First-principles data

compound & space group & system & theory & remark & result \\
\hline
CaCl$_2$ & - & isolated sheet, uniaxial strain ε$_{yy}$ = +1.5%, y in-plane and ⊥ shortest lattice vector & LDA & - & electron affinity 2.7 eV \\
AgReO$_4$ & No. 88 & +2.4% equibiaxial strain in (100) & WC & - & electron effective mass 1.03 m_e \\
FeNiB$_2$ & No. 31 & - & PBE & doubtful: it includes the strain energy of another functional's geometry & formation energy -0.3 eV/atom \\
TaNbN2 & P3m1 & - & PET-OMat-S (machine-learned potential) & - & lowest optical phonon at the zone centre (negative if imaginary) 76.00 cm⁻¹ \\